## Ga4SbAs3 (P-43m)
r2SCAN+rVV10 results
bulk elastic modulus: 69 GPa

## Nb2CAs MAX phase (P63/mmc)
DFT-r2SCAN results
bulk elastic modulus: 216 GPa
experiment: bulk modulus 224 GPa (MAX phase)

## monoclinic Mn5SrBr12 (C2/m, monoclinic)
r2SCAN+U+rVV10 results
bulk elastic modulus: 20 GPa

## orthorhombic ZnNd4Te3 (Cmmm, orthorhombic)
r2SCAN+rVV10 results
bulk elastic modulus: 60 GPa

## rhombohedral Co3La8 (R-3, rhombohedral)
DFT-r2SCAN results
bulk elastic modulus: 26 GPa

## NaZn(OH)3 (P42bc)
r2SCAN+rVV10 results
bulk elastic modulus: 44 GPa

## orthorhombic SnTlY (Cmcm, orthorhombic)
r2SCAN+rVV10 results
bulk elastic modulus: 58 GPa

## monoclinic Cs2TeSe3 (P2_1/c, monoclinic)
r2SCAN+rVV10 results
bulk elastic modulus: 11 GPa

## rhombohedral GaSiTe (R-3m, rhombohedral)
r2SCAN+D4 results
bulk elastic modulus: 33 GPa

## Cs2SmF5 (Pnma)
r2SCAN+rVV10 results
bulk elastic modulus: 40 GPa

## tetragonal AlBiTeCl4 (I-4, tetragonal)
r2SCAN+rVV10 results
bulk elastic modulus: 17 GPa

## monoclinic V3Sc2O8 (C2, monoclinic)
DFT-r2SCAN results
bulk elastic modulus: 128 GPa

## CaMgAl (Imma)
DFT-r2SCAN results
bulk elastic modulus: 43 GPa

## cubic Co2Zr4N (Fd-3m, cubic)
DFT-r2SCAN results
bulk elastic modulus: 153 GPa

## rhombohedral GaY3S6 (R3, rhombohedral)
DFT-r2SCAN results
bulk elastic modulus: 76 GPa

## orthorhombic CdCu2SiTe2Se2 (Fmm2, orthorhombic)
DFT-r2SCAN results
bulk elastic modulus: 59 GPa

## orthorhombic ZnSO3 (Pnma, orthorhombic)
DFT-r2SCAN results
bulk elastic modulus: 96 GPa

## Co2HfAl (Fm-3m)
DFT-r2SCAN results
bulk elastic modulus: 162 GPa

## CuCo2SiO5 (C2/m)
r2SCAN+U results
bulk elastic modulus: 118 GPa

## monoclinic Nb2ZrMgO8 (P2, monoclinic)
DFT-r2SCAN results
bulk elastic modulus: 163 GPa

## cubic Sc3GeC (Pm-3m, cubic)
r2SCAN+rVV10 results
bulk elastic modulus: 114 GPa

## B20 rhenium monosilicide
DFT-r2SCAN results
bulk elastic modulus: 266 GPa

## cubic ZnCd3Te4 (P-43m, cubic)
r2SCAN+rVV10 results
bulk elastic modulus: 45 GPa

## Nb6Mo5Pt (Immm)
DFT-r2SCAN results
bulk elastic modulus: 228 GPa